When I adatom on Al-terminated θ-CuAl2(001) with 19.2 H per nm² preadsorbed (1.46 nm² cell) is calculated with rev-vdW-DF2 (remark: the layer rearranges into a higher form than its reference, and a lower one may exist), the minimum adsorbate–surface I–Al distance is 2.72 Å.
When SiH2I2 adsorbed at the bare (10-10) facet of AlN (coverage 1.08 per nm², intact) is calculated with r²SCAN+rVV10 (remark: at best metastable, as a reacted form is lower in r2SCAN+rVV10), the shortest I-Al bond length between adsorbate and surface is 2.66 Å, the shortest Si-N bond length between adsorbate and surface is 1.73 Å, the shortest H-Al bond length between adsorbate and surface is 1.69 Å, the largest I-Si bond length change, adsorbed minus free molecule is 0.403 Å and the largest Si-H bond length change, adsorbed minus free molecule is 0.223 Å.